Calculated properties

Ni at the Σ11 (113) symmetric tilt grain boundary about [1-10] in bcc Mo, areal solute density 1/0.99 nm⁻² | r2SCAN meta-GGA (remark: not checked against measurements) | surface segregation energy from a substitutional site in bulk Mo, solute at its most stable site on either fracture surface (negative if bound) -1.48 eV
P impurity at the coincidence interface of (110)-oriented Mo and (0001)-oriented Ti, Γ = 1/1.05 atoms/nm², 15:14 interface supercell, twisted by 0.4°, Ti lattice strained 1.4% and -0.6% | r2SCAN meta-GGA (remark: not checked against measurements; an idealized interface, with no sites tried inside the Ti; the partner has distorted; the host has moments that may be an artifact) | surface segregation energy of the solute at the Ti fracture surface relative to a substitutional site in bulk Mo (negative = favorable) -2.24 eV
Ge segregated to the coincidence interface between Mo(110) and TiN(001), one solute per 0.84 nm² of interface, lattice-matched at 12:10 surface cells with a 26.2° twist, mismatch strain of -1.9% and -4.1% taken up by TiN | r2SCAN meta-GGA (remark: not checked against measurements; an idealized interface, with no sites tried inside the TiN; the fracture surfaces are metastable) | free-surface segregation energy in molybdenum, solute on the Mo fracture surface, referenced to a bulk substitutional site (negative if bound) -3.00 eV